DFT results

LaCoGa₅ (P4/mmm) | HSE03 | density of electronic states g(E) within roughly 0.2 eV on either side of the Fermi level 0.303 states/eV per atom